Simulation summary

Compound	Case	Method	Remark	Result
freestanding (001)-oriented HfO2 thin film 6 cation layers thick, cut from the ferroelectric orthorhombic Pca2_1 phase	polar axis c, 1×2 cell, with 2 × (OH⁻ added on the positive face and H⁺ added on the negative face), doped with 1 N for O and 1 F for O per 52 Å² cell, dopants in the outermost cation layer at the polarization's negative face	r2SCAN+rVV10	not checked against measurements; sensitive to the arrangement of H	change in the vacuum level difference across the slab relative to the undoped slab (positively polarised face minus negatively polarised face) -0.92 eV
freestanding (001)-oriented HfO2 thin film 6 cation layers thick, cut from the ferroelectric orthorhombic Pca2_1 phase	polar along c, 1×2 in-plane supercell, 2 ion pairs adsorbed (OH⁻ on the positive side, H⁺ on the negative side), 1 substitutional barium on hafnium sites and 1 oxygen vacancy per 52 Å² supercell, dopants in the cation plane nearest the positive polar surface	PBEsol on r2SCAN+rVV10 geometries	not checked against measurements; sensitive to the arrangement of H	change in the vacuum level difference across the slab relative to the undoped slab (positively polarised face minus negatively polarised face) 0.19 eV
freestanding (001)-oriented HfO2 thin film 6 cation layers thick, cut from the ferroelectric orthorhombic Pca2_1 phase	polar axis: c, cell: 1x2 (52 Å²), adsorbates per cell: 2 each of OH⁻ (positive face) and H⁺ (negative face), dopants per cell: 1 Mg on Hf sites (middle layers), O vacancies per cell: 1	LDA on r2SCAN+rVV10 geometries	not checked against measurements; the doped film is only metastable; sensitive to the arrangement of H; its sign can depend on which middle layer the dopants took	change in the vacuum level difference across the slab relative to the undoped slab (positively polarised face minus negatively polarised face) -0.03 eV
a free-standing (100) film of 6 cation layers cut from polar orthorhombic (Pca21) Hf0.5Zr0.5O2	polar axis c, Hf and Zr in alternate planes, 1×2 cell, bare, doped with 1 Ti for Hf per 51 Å² cell, dopants in the middle layers	LDA on r2SCAN+rVV10 geometries	not checked against measurements; the doped film is only metastable; its sign can depend on which middle layer the dopants took	ΔE_vac(doped) − ΔE_vac(undoped), both taken as the originally higher-E_vac face minus the originally lower one -0.01 eV
freestanding (001)-oriented ZrO2 thin film 6 cation layers thick, cut from the ferroelectric orthorhombic Pca2_1 phase	polar axis [001], (1×2) slab, 2 OH⁻/H⁺ adsorbed on the positive/negative faces and 1 Zr-site Si per 53 Å² cell, dopants in the first cation layer of the negatively polarized face	PBEsol on r2SCAN+rVV10 geometries	not checked against measurements; sensitive to the arrangement of H	change in the vacuum level difference across the slab relative to the undoped slab (positively polarised face minus negatively polarised face) -0.94 eV
freestanding (001)-oriented HfO2 thin film 6 cation layers thick, cut from the ferroelectric orthorhombic Pca2_1 phase	polarization along c, 1×2 surface cell, positive and negative polar surfaces bearing 2 OH⁻ and 2 H⁺ respectively, Lu-doped (2 on Hf sites, with 1 O vacancy, per 52 Å² cell), dopants in the surface cation layer on the negative side	r2SCAN+rVV10	not checked against measurements; sensitive to the arrangement of H	change in the vacuum level difference across the slab relative to the undoped slab (positively polarised face minus negatively polarised face) 0.18 eV
a free-standing (001) film of 6 cation layers cut from polar orthorhombic (Pca21) HfO2	polar axis c, 1×2 cell, with 2 × (OH⁻ added on the positive face and H⁺ added on the negative face), doped with 1 Al for Hf and 1 F for O per 52 Å² cell, dopants in the outermost cation layer at the polarization's positive face	LDA on r2SCAN+rVV10 geometries	not checked against measurements; sensitive to the arrangement of H	change in the vacuum level difference across the slab relative to the undoped slab (positively polarised face minus negatively polarised face) -0.09 eV
freestanding (001)-oriented ZrO2 thin film 6 cation layers thick, cut from the ferroelectric orthorhombic Pca2_1 phase	polar axis c, 1×2 cell, with 2 × (OH⁻ added on the positive face and H⁺ added on the negative face), doped with 1 Al for Zr and 1 interstitial H per 53 Å² cell, dopants in the outermost cation layer at the polarization's positive face	r2SCAN+rVV10	not checked against measurements; sensitive to the arrangement of H	change in the vacuum level difference across the slab relative to the undoped slab (positively polarised face minus negatively polarised face) -0.27 eV
freestanding (001)-oriented ZrO2 thin film 6 cation layers thick, cut from the ferroelectric orthorhombic Pca2_1 phase	polar along c, 1×2 in-plane supercell, 2 ion pairs adsorbed (OH⁻ on the positive side, H⁺ on the negative side), 1 substitutional strontium on zirconium sites and 1 oxygen vacancy per 53 Å² supercell, dopants in the cation plane nearest the positive polar surface	PBEsol on r2SCAN+rVV10 geometries	not checked against measurements; sensitive to the arrangement of H	change in the vacuum level difference across the slab relative to the undoped slab (positively polarised face minus negatively polarised face) 0.52 eV
freestanding (001)-oriented HfO2 thin film 6 cation layers thick, cut from the ferroelectric orthorhombic Pca2_1 phase	polar axis: c, cell: 1x2 (52 Å²), adsorbates per cell: 2 each of OH⁻ (positive face) and H⁺ (negative face), dopants per cell: 2 Sm on Hf sites (middle layers), O vacancies per cell: 1	LDA on r2SCAN+rVV10 geometries	not checked against measurements; the doped film is only metastable; sensitive to the arrangement of H; its sign can depend on which middle layer the dopants took	change in the vacuum level difference across the slab relative to the undoped slab (positively polarised face minus negatively polarised face) -1.39 eV
a free-standing (001) film of 6 cation layers cut from polar orthorhombic (Pca21) HfO2	polar axis c, 1×2 cell, with 2 × (OH⁻ added on the positive face and H⁺ added on the negative face), doped with 1 Ti for Hf per 52 Å² cell, dopants in the outermost cation layer at the polarization's positive face	r2SCAN+rVV10	not checked against measurements; sensitive to the arrangement of H	change in the vacuum level difference across the slab relative to the undoped slab (positively polarised face minus negatively polarised face) -0.11 eV
freestanding (001)-oriented Hf0.5Zr0.5O2 thin film 6 cation layers thick, cut from the ferroelectric orthorhombic Pca2_1 phase	polar axis c, Hf and Zr in alternate planes, 1×2 cell, with 2 × (OH⁻ added on the positive face and H⁺ added on the negative face), doped with 1 Sr for Hf and 1 O vacancy per 53 Å² cell, dopants in the middle layers	PBEsol on r2SCAN+rVV10 geometries	not checked against measurements; the doped film is only metastable; sensitive to the arrangement of H; its sign can depend on which middle layer the dopants took	change in the vacuum level difference across the slab relative to the undoped slab (positively polarised face minus negatively polarised face) -0.40 eV
a free-standing (001) film of 6 cation layers cut from polar orthorhombic (Pca21) ZrO2	polar axis c, 1×2 cell, with 2 × (OH⁻ added on the positive face and H⁺ added on the negative face), doped with 2 N for O and 1 O vacancy per 53 Å² cell, dopants in the middle layers	r2SCAN on r2SCAN+rVV10 geometries	not checked against measurements; the doped film is only metastable; sensitive to the arrangement of H; its sign can depend on which middle layer the dopants took	change in the vacuum level difference across the slab relative to the undoped slab (positively polarised face minus negatively polarised face) 0.18 eV
freestanding (001)-oriented HfO2 thin film 6 cation layers thick, cut from the ferroelectric orthorhombic Pca2_1 phase	polar axis c, 1×2 cell, with 2 × (OH⁻ added on the positive face and H⁺ added on the negative face), doped with 1 La for Hf and 1 interstitial H per 52 Å² cell, dopants in the outermost cation layer at the polarization's positive face	r2SCAN+rVV10	not checked against measurements; includes a lasting rearrangement of the host; sensitive to the arrangement of H	change in the vacuum level difference across the slab relative to the undoped slab (positively polarised face minus negatively polarised face) -0.39 eV
freestanding (001)-oriented HfO2 thin film 6 cation layers thick, cut from the ferroelectric orthorhombic Pca2_1 phase	polar axis c, 1×2 cell, with 2 × (OH⁻ added on the positive face and H⁺ added on the negative face), doped with 1 Ta for Hf and 1 N for O per 52 Å² cell, dopants in the outermost cation layer at the polarization's negative face	LDA on r2SCAN+rVV10 geometries	not checked against measurements; includes a lasting rearrangement of the host; sensitive to the arrangement of H	change in the vacuum level difference across the slab relative to the undoped slab (positively polarised face minus negatively polarised face) -1.42 eV
freestanding (001)-oriented Hf0.5Zr0.5O2 thin film 6 cation layers thick, cut from the ferroelectric orthorhombic Pca2_1 phase	polar axis c, Hf and Zr in alternate planes, 1×2 cell, with 2 × (OH⁻ added on the positive face and H⁺ added on the negative face), doped with 1 Si for Hf per 53 Å² cell, dopants in the outermost cation layer at the polarization's negative face	r2SCAN+rVV10	not checked against measurements; includes a lasting rearrangement of the host; sensitive to the arrangement of H	change in the vacuum level difference across the slab relative to the undoped slab (positively polarised face minus negatively polarised face) -1.35 eV
freestanding (001)-oriented HfO2 thin film 6 cation layers thick, cut from the ferroelectric orthorhombic Pca2_1 phase	polar axis c, 1×2 cell, with 2 × (OH⁻ added on the positive face and H⁺ added on the negative face), doped with 1 Y for Hf and 1 interstitial H per 52 Å² cell, dopants in the outermost cation layer at the polarization's positive face	r2SCAN on r2SCAN+rVV10 geometries	not checked against measurements; sensitive to the arrangement of H	change in the vacuum level difference across the slab relative to the undoped slab (positively polarised face minus negatively polarised face) -0.56 eV
freestanding (001)-oriented ZrO2 thin film 6 cation layers thick, cut from the ferroelectric orthorhombic Pca2_1 phase	polar axis [001], (1×2) slab, 2 OH⁻/H⁺ adsorbed on the positive/negative faces and 1 Zr-site Ti per 53 Å² cell, dopants in the first cation layer of the negatively polarized face	r2SCAN on r2SCAN+rVV10 geometries	not checked against measurements; sensitive to the arrangement of H	change in the vacuum level difference across the slab relative to the undoped slab (positively polarised face minus negatively polarised face) -0.02 eV
freestanding (001)-oriented HfO2 thin film 6 cation layers thick, cut from the ferroelectric orthorhombic Pca2_1 phase	polarization along c, 1×2 surface cell, positive and negative polar surfaces bearing 2 OH⁻ and 2 H⁺ respectively, Ca-doped (1 on Hf sites, with 1 O vacancy, per 52 Å² cell), dopants in the surface cation layer on the negative side	r2SCAN+rVV10	not checked against measurements; sensitive to the arrangement of H	change in the vacuum level difference across the slab relative to the undoped slab (positively polarised face minus negatively polarised face) 0.04 eV
freestanding (001)-oriented HfO2 thin film 6 cation layers thick, cut from the ferroelectric orthorhombic Pca2_1 phase	polar axis along c, 1×2 supercell (52 Å²) with 2 OH⁻ adsorbed on the positive surface and 2 H⁺ on the negative, 1 Zr substituting for Hf in the positive surface's outermost cation layer	LDA on r2SCAN+rVV10 geometries	not checked against measurements; sensitive to the arrangement of H	change in the vacuum level difference across the slab relative to the undoped slab (positively polarised face minus negatively polarised face) 0.01 eV
a free-standing (001) film of 6 cation layers cut from polar orthorhombic (Pca21) Hf0.5Zr0.5O2	polar axis c, Hf and Zr in alternate planes, 1×2 cell, with 2 × (OH⁻ added on the positive face and H⁺ added on the negative face), doped with 2 Gd for Hf and 1 O vacancy per 53 Å² cell, dopants in the outermost cation layer at the polarization's negative face	LDA on r2SCAN+rVV10 geometries	not checked against measurements; sensitive to the arrangement of H	change in the vacuum level difference across the slab relative to the undoped slab (positively polarised face minus negatively polarised face) -0.45 eV
freestanding (001)-oriented Hf0.5Zr0.5O2 thin film 6 cation layers thick, cut from the ferroelectric orthorhombic Pca2_1 phase	polar axis c, Hf and Zr in alternate planes, 1×2 cell, with 2 × (OH⁻ added on the positive face and H⁺ added on the negative face), doped with 1 La for Hf and 1 interstitial H per 53 Å² cell, dopants in the outermost cation layer at the polarization's positive face	r2SCAN+rVV10	not checked against measurements; sensitive to the arrangement of H	change in the vacuum level difference across the slab relative to the undoped slab (positively polarised face minus negatively polarised face) -0.54 eV